Computed values

AuCdKS2 (P2/c, no. 13), As_{S}, 1 in 12; r2SCAN; net spin magnetisation per cell 1 μ_B; maximum atom-resolved spin moment 0.306 μ_B
CdIn2O4 (I4_1/amd, no. 141), Cr_{Cd}, 1 in 4; r2SCAN (remark: doubtful: the moment doesn't fit the electron count, so bands are partly filled on this k-mesh); net spin magnetisation per cell 3.778 μ_B; maximum atom-resolved spin moment 3.158 μ_B
PtS (P4_2/m, no. 84), Co_{Pt} (site 3 of 3), 6.25% Co; PBEsol; net spin magnetisation per cell 1 μ_B; maximum atom-resolved spin moment 0.899 μ_B
TlMnAlF6 (P312), neutral Al interstitial, 27-atom cell; r2SCAN; net spin magnetisation per cell 14 μ_B; maximum atom-resolved spin moment 4.367 μ_B
Ac2MnO2Se2 (P-1, no. 2), neutral Se_{i}, 28-atom cell; PBEsol; net spin magnetisation per cell 0.000 μ_B; maximum atom-resolved spin moment 3.853 μ_B
AgCNO (Cmcm, no. 63), Fe_{Ag}, 1 in 8; PBEsol+SOC; net spin magnetisation per cell 2.998 μ_B; maximum atom-resolved spin moment 2.909 μ_B; max. abs. orbital moment on a single atom 0.070 μ_B
As2HfMnO8 (I-4m2, no. 119), neutral V_{As} (site 2 of 2), 36-atom cell; r2SCAN+rVV10 (remark: not the ground state; doubtful); net spin magnetisation per cell 10 μ_B; maximum atom-resolved spin moment 4.106 μ_B
RbAgI2 (I-4m2), neutral Ag interstitial, 36-atom cell; r2SCAN+rVV10 (remark: doubtful: the moment doesn't fit the electron count, so bands are partly filled on this k-mesh); net spin magnetisation per cell 0.750 μ_B; maximum atom-resolved spin moment 0.158 μ_B
CuAsF5 (C2/c), O substituting for F (next to 1 As), 1 in 20; LDA (remark: not the ground state; doubtful); net spin magnetisation per cell 0.000 μ_B; maximum atom-resolved spin moment 0.000 μ_B
BaO3Ti (C222_1, no. 20), Lu_{Ba} (site 1 of 2), 1 in 6; optB88-vdW (remark: doubtful); net spin magnetisation per cell 0.005 μ_B; maximum atom-resolved spin moment 0.001 μ_B
BeCdSe2 (Pna2_1, no. 33), Sb_{Se} (site 1 of 2), 1 in 16; r2SCAN; net spin magnetisation per cell 1 μ_B; maximum atom-resolved spin moment 0.218 μ_B
Al2CaO4 (P2_1/m, no. 11), Hg_{Al} (site 2 of 2), 1 in 16; r2SCAN+rVV10; net spin magnetisation per cell 1 μ_B; maximum atom-resolved spin moment 0.261 μ_B
Cl6GeK2 (I4/m, no. 87), neutral V_{K}, 36-atom cell; r2SCAN (remark: doubtful: the moment doesn't fit the electron count, so bands are partly filled on this k-mesh); net spin magnetisation per cell 0.764 μ_B; maximum atom-resolved spin moment 0.033 μ_B
trirutile O6Ta2Zn, Cr_{Zn}, 1 in 4; PBEsol; net spin magnetisation per cell 3.913 μ_B; maximum atom-resolved spin moment 2.806 μ_B
CaF8HfLi2 (I-4, no. 82), Pb_{Li} (site 2 of 2), 1 in 4; PBEsol; net spin magnetisation per cell 1 μ_B; maximum atom-resolved spin moment 0.185 μ_B
FSeY (P6_3/mmc, no. 194), As_{Se}, 1 in 8; r2SCAN+SOC (remark: doubtful: the moment doesn't fit the electron count, so bands are partly filled on this k-mesh); net spin magnetisation per cell 0.754 μ_B; maximum atom-resolved spin moment 0.238 μ_B; max. abs. orbital moment on a single atom 0.016 μ_B
CoF4Mg (Cmmm, no. 65), O_{F} (next to 1 Co and 2 Mg), under +1% of biaxial strain in the (001) plane ({001} on the underlying tetragonal axes), 6.25% O; PBEsol+SOC; net spin magnetisation per cell 12.98 μ_B; maximum atom-resolved spin moment 2.865 μ_B; max. abs. orbital moment on a single atom 0.245 μ_B
rocksalt NNp, neutral V_{Np}, 32-atom cell; HSEsol (remark: doubtful); net spin magnetisation per cell 50.44 μ_B
CaSb2O4 (C2/m), neutral Li interstitial, 28-atom cell; r2SCAN+D3(BJ); net spin magnetisation per cell 1 μ_B; maximum atom-resolved spin moment 0.069 μ_B
Hf2Zr2SSe7 (P3m1), neutral S vacancy, 48-atom cell; r2SCAN+rVV10 (remark: doubtful: the moment doesn't fit the electron count, so bands are partly filled on this k-mesh); net spin magnetisation per cell 1.778 μ_B; maximum atom-resolved spin moment 0.238 μ_B
D019 Fe3Sn (P63/mmc), Pt substituting for Sn, 1 in 6; MN15-L (remark: doubtful); net spin magnetisation per cell 50.73 μ_B
Cl3MoS2 (P2_1/c, no. 14), neutral V_{Cl} (site 2 of 3), 24-atom cell; rVV10; net spin magnetisation per cell 1 μ_B; maximum atom-resolved spin moment 0.744 μ_B
hexagonal In2S4Zn (P-3m1, no. 164), Pb_{In} (6-fold site), 1 in 12; r2SCAN+D3(BJ) (remark: doubtful); net spin magnetisation per cell 1 μ_B
chalcopyrite CuInSe2, Ni_{Cu}, 1 in 8; r2SCAN; net spin magnetisation per cell 1.074 μ_B; maximum atom-resolved spin moment 0.842 μ_B
AlGa5NP5 (Pm, no. 6), neutral V_{P} (site 5 of 5), 24-atom cell; HSE06 (remark: doubtful); net spin magnetisation per cell 0.250 μ_B; maximum atom-resolved spin moment 0.046 μ_B
Cd4HgS3Te2 (Cm, no. 8), Sb_{Te} (site 1 of 2), 1 in 6; vdW-DF (remark: doubtful); net spin magnetisation per cell 0.052 μ_B; maximum atom-resolved spin moment 0.020 μ_B
4H-SZn (P6_3mc, no. 186), Sb_{S} (site 2 of 2), 1 in 16; r2SCAN+rVV10 (remark: doubtful: the moment doesn't fit the electron count, so bands are partly filled on this k-mesh); net spin magnetisation per cell 0.778 μ_B; maximum atom-resolved spin moment 0.207 μ_B
As2FeLiO7 (C2, no. 5), Bi_{As}, 1 in 6; AM05; net spin magnetisation per cell 15 μ_B; maximum atom-resolved spin moment 3.923 μ_B
O7P2Si (P2_1/c, no. 14), In_{Si}, 1 in 4; r2SCAN; net spin magnetisation per cell 1 μ_B; maximum atom-resolved spin moment 0.111 μ_B
FeGa3 (P4_2/mnm, no. 136), Zr_{Ga} (2-fold site), 1 in 24; r2SCAN+rVV10 (remark: doubtful); net spin magnetisation per cell 1 μ_B; maximum atom-resolved spin moment 0.749 μ_B
C2N4Si (Pn-3m, no. 224), Rh_{Si}, 1 in 8; r2SCAN; net spin magnetisation per cell 1 μ_B; maximum atom-resolved spin moment 0.676 μ_B
Ba3NiO4 (R-3c), Co substituting for Ni, 1 in 4; r2SCAN; net spin magnetisation per cell 9 μ_B; maximum atom-resolved spin moment 2.355 μ_B